Formula; Space group; Case; Theory; Remark; Y 3d XPS chemical shift vs. the equivalent site in the defect-free crystal [eV]; ΔEB(Y 3d) relative to the perfect-crystal Y site average [eV]; Initial-state contribution to the Y 3d core-level shift relative to the same site in the perfect crystal [eV]; Final-state term of the Y 3d CLS (referenced to the equivalent site in the defect-free bulk) [eV]
cubic yttria; Ia-3, no. 206; pair made of a substitutional Hf impurity at the Y site and a H interstitial, charge 0, on the Y site with 6 O at 2.28 Å, atom: Y with 6 O at 2.23 to 2.43 Å and 1 H at 2.28 Å, 2.3 Å from the defect; r2SCAN ΔSCF; such values missed their lab check, which had only other elements; 0.05; 0.02; 0.12; -0.07